First-principles data

Calculations on the Si⁰ → Si²⁺ → O hop of Li in Si(001)/SiO2 interface model B (entry 33, d_Si-Si = 2.37 Å, θ_Si-O-Si = 143°, strain ε = +1.0%, q = +1) with PET-MAD (a learned potential) yield a formation energy relative to the atom in crystalline Si and a host with the same charge of -0.128 eV and an energy change in the hop of -1.42 eV.

Calculations on O hopping along Si⁰-Si²⁺-O at a Si(001)/SiO2 interface, model B (entry 35: Si-Si 2.42 Å, Si-O-Si 145°) with charge +1 with HSE06 yield a formation energy relative to the atom in crystalline Si and a host with the same charge of -1.59 eV, an energy change in the hop of 5.98 eV and a migration barrier of 6.69 eV.

With r2SCAN (VASP, relaxed), we obtain for the Ga jump along O-Al-O, with Al replacing Si⁴⁺, at a Si(001)/SiO2 interface with roughness (total charge -1, around site 19, ∠Si-O-Si = 142° and 132°) a formation energy relative to the atom in crystalline Si and a host with the same charge of 0.323 eV and a migration barrier of 0.368 eV.

Calculations on Ca hopping along O-Si⁴⁺-O in amorphous SiO2, model A (around 110: Si-O-Si 150° and 144°) with charge +2 with PET-MAD (a learned potential) yield a formation energy relative to the atom in crystalline Si and a host with the same charge of -4.17 eV and an energy change in the hop of 2.79 eV.

Calculations on P migration along Si²⁺-O-Si⁴⁺ at the Si(001)/SiO2 interface in the +1 charge state (model A, across site 27, Si-O-Si angle 161°) with PET-MAD (a learned potential) yield a formation energy relative to the atom in crystalline Si and a host with the same charge of 3.49 eV and a migration barrier of 1.43 eV.

With PET-MAD (a learned potential), we obtain for the B jump along Si(0)-Si(II)-O in model E of the Si(110)–SiO2 interface with a net charge of +1 (entry no. 21, Si-Si distance 2.37 Å, Si-O-Si angle 134°) a formation energy relative to the atom in crystalline Si and a host with the same charge of 2.02 eV and an energy change in the hop of 0.984 eV.

With PET-MAD (a learned potential), we obtain for Ga hopping along Si⁰-Si³⁺-O at a Si(110)/SiO2 interface, model E (entry 2: Si-Si 2.30 Å, Si-O-Si 121°) with charge +1 a formation energy relative to the atom in crystalline Si and a host with the same charge of 0.632 eV and a migration barrier of 0.37 eV.

With PET-MAD (a learned potential), we obtain for Ne diffusion (q = +1) via the O–Si⁴⁺–O path around site 16 (∠Si–O–Si = 143° and 152°) in Si(001)/SiO2 interface model B at a strain of +2.0% a formation energy relative to the atom in crystalline Si and a host with the same charge of -2.68 eV and a migration barrier of 0.171 eV.

With PET-MAD (a learned potential), we obtain for hydrogen migration along Ga-Si³⁺-O with gallium in place of Si⁰ in model H of the Si(110)/SiO2 interface (entry 52: Si-Si distance 2.31 Å, Si-O-Si angle 146°) at an applied strain of +1.0% and a net charge of +1 a formation energy relative to the atom in crystalline Si and a host with the same charge of -1.57 eV and an energy change in the hop of 1.03 eV.

With HSE06, we obtain for F hopping along O-Si⁴⁺-O in amorphous SiO2, model E (around 31: Si-O-Si 120° and 120°) with charge -1 a formation energy relative to the atom in crystalline Si and a host with the same charge of -4.09 eV, an energy change in the hop of -0.279 eV and a migration barrier of 1.87 eV.

With PET-MAD (a learned potential), we obtain for O hopping along C(for Si²⁺)-Si³⁺-O at a Si(001)/SiO2 interface, model B (entry 16: Si-Si 2.32 Å, Si-O-Si 138°) at +2.0% strain with charge +1 a formation energy relative to the atom in crystalline Si and a host with the same charge of -0.881 eV and an energy change in the hop of 5.46 eV.

With PET-MAD (a learned potential), we obtain for O hopping along C(for Si²⁺)-Ge(for Si³⁺)-O at a Si(001)/SiO2 interface, model B (entry 16: Si-Si 2.32 Å, Si-O-Si 138°) at -4.0% strain with charge +1 a formation energy relative to the atom in crystalline Si and a host with the same charge of 0.108 eV and an energy change in the hop of 4.88 eV.

Calculations on Xe diffusion (q = +1) via the O–Si⁴⁺–O path around site 16 (∠Si–O–Si = 143° and 152°) in Si(001)/SiO2 interface model B at a strain of +2.0% with PET-MAD (a learned potential) yield a formation energy relative to the atom in crystalline Si and a host with the same charge of -7.43 eV and a migration barrier of 2.20 eV.

With PET-MAD (a learned potential), we obtain for the Si⁰ → Si³⁺ → O pathway for H diffusion at the +1.0% strained Si(110)–SiO2 interface (model H, entry 52, Si–Si = 2.31 Å, Si–O–Si = 146°, charge state +1) a formation energy relative to the atom in crystalline Si and a host with the same charge of -0.464 eV and an energy change in the hop of 0.369 eV.

With r2SCAN (VASP, relaxed), we obtain for the Al jump along the O-Si⁴⁺-O unit around site 25 (Si-O-Si bond angles of 157° and 138°) in model E of the Si(110)-SiO2 interface at a strain of +1.5% and a total charge of +1 a formation energy relative to the atom in crystalline Si and a host with the same charge of 1.12 eV and an energy change in the hop of -0.221 eV.

With PET-MAD (a learned potential), we obtain for N hopping along O-Al(for Si⁴⁺)-O at a rough Si(001)/SiO2 interface (around 19: Si-O-Si 142° and 132°) with charge -1 a formation energy relative to the atom in crystalline Si and a host with the same charge of 2.86 eV and a migration barrier of 1.46 eV.

With PET-MAD (a learned potential), we obtain for Si hopping along O-Si⁴⁺-O in amorphous SiO2, model E (around 37: Si-O-Si 121° and 139°) with charge -1 a formation energy relative to the atom in crystalline Si and a host with the same charge of 3.99 eV and an energy change in the hop of -0.382 eV.

Calculations on P hopping along Si²⁺-O-Ge(for Si⁴⁺) at a Si(001)/SiO2 interface, model A (across 27: Si-O-Si 161°) with charge +1 with PET-MAD (a learned potential) yield a formation energy relative to the atom in crystalline Si and a host with the same charge of 3.44 eV and a migration barrier of 0.789 eV.